Simulation summary

At the HSE level, the (101) face of rubidium hexaiodopalladate (Rb2PdI6) [I4/m] (t_film = 6.3 Å) shows an ionization potential of 6.18 eV.

At the GGA-PBEsol level, Ti2Mo5 [R-3m] (remark: without LO-TO splitting) shows a highest zone-center phonon frequency of 286 cm⁻¹.

According to HSE06+D3(BJ), Sc2Bi3SbTe9 [Cm] has a theoretical widest gap near the Fermi level of 1.341 eV and a theoretical gap between filled and empty levels of 1.341 eV.

At the r²SCAN+SOC level, Nb-site Pb in ordered Ta0.5Nb0.5W [F-43m] (1/8 substitution) (remark: doubtful) shows a substitution energy of 2.45 eV.

At the GGA-PBEsol level, CuPtF6 [P-1] shows a largest spin moment on one atom of 0.653 μB.

At the HSE03 level, the (10-11) face of Ta7Ir6 [R-3m] (t_film = 8.9 Å) shows a density of states within about 0.2 eV of the Fermi level of 0.787 states/eV per atom.

According to HSE, a neutral O vacancy in CaY2AlO [P4/mmm] (calculated in a cell of 30 atoms) has a density of states within about 0.4 eV of the Fermi level of 0.452 states/eV per atom.

According to HSE, CrTiCN [P4mm] has a density of states within about 0.2 eV of the Fermi level of 0.209 states/eV per atom, a spin polarisation near the Fermi level of 35.20 % and a largest spin moment on one atom of 2.478 μB.